DFT results

| Formula | Symmetry | System | Functional | Remark | Result |
|---|---|---|---|---|---|
| tetragonal ordered Mg0.5Cd0.5Te | I-42d, tetragonal | Mg-site vacancy (VMg) | r²SCAN+rVV10 with HSE06 band edges | further charges may be stable | PL FWHM (300 K, electron capture, initial charge -1) 0.35 eV |
| Ba2P2Se6 | P21/c | Se vacancy, site 4e at 0.33 0.52 0.26 | r²SCAN+rVV10 with HSE06 band edges | - | PL FWHM (300 K, electron capture, initial charge +1) 0.45 eV |
| orthorhombic Be2S3Zn | Fdd2, orthorhombic | interstitial Be (Be_i) | r²SCAN with HSE06 band edges | - | 300 K emission peak width (FWHM) for capture of a VBM hole by the +1 charge state 0.62 eV |
| NaErS2 | R-3m | Mg on Er's site | r²SCAN with HSE06 band edges | - | PL FWHM (300 K, electron capture, initial charge 0) 0.47 eV |
| orthorhombic O8Sn3Ti | Immm, orthorhombic | N replacing O (NO), site multiplicity 4, Wyckoff letter h, frac. coords 0 0.2 0.5 | r²SCAN with HSE06 band edges | - | 300 K emission peak width (FWHM) for capture of a VBM hole by the -1 charge state 0.60 eV |
| cubic NaPrTe2 | Fd-3m, cubic | vanadium replacing Pr | r²SCAN+rVV10 with HSE06 band edges | - | PL FWHM (300 K, electron capture, initial charge 0) 0.29 eV |
| tetragonal BaMo4O16P2 | I-42m, tetragonal | Y replacing Ba (YBa) | r²SCAN with HSE06 band edges | further charges may be stable | 300 K emission peak width (FWHM) for capture of a VBM hole by the 0 charge state 0.61 eV |
| ferroelectric LiNbO3 | R3c | Cu on Nb's site | HSE06 | further charges may be stable | PL FWHM (300 K, electron capture, initial charge -2) 0.68 eV |
| orthorhombic O3ScY | Pnma, orthorhombic | Y-site vacancy (VY) | r²SCAN with HSE06 band edges | - | PL FWHM (300 K, electron capture, initial charge -2) 0.67 eV |
| ThNF | R-3m | Nb on Th's site | r²SCAN with HSE06 band edges | further charges may be stable | 300 K emission peak width (FWHM) for capture of a VBM hole by the 0 charge state 0.58 eV |
| sphene (CaO5SiTi) | C2/c, monoclinic | Si-on-Ti antisite defect (SiTi) | r²SCAN with HSE06 band edges | - | PL FWHM (300 K, electron capture, initial charge +1) 0.81 eV |
| orthorhombic GaLaO5Sr2 | Fmmm, orthorhombic | Mg replacing Ga (MgGa) | r²SCAN with HSE06 band edges | - | PL FWHM (300 K, electron capture, initial charge 0) 0.67 eV |